DFT results

Q: What does BSE on r2SCAN give for cubic HfO2?
A: The linear dichroism in O K-edge XAS is 0.00 Mb and the energy of the first O K-edge peak below the conduction band minimum (BSE) is 1.0 eV.

Q: What does rev-vdW-DF2 give for Sb2Se2S (R-3m)?
A: The calculated density is 5.50 g/cc and the E_hull (compound itself excluded from the hull) is -2 meV per atom.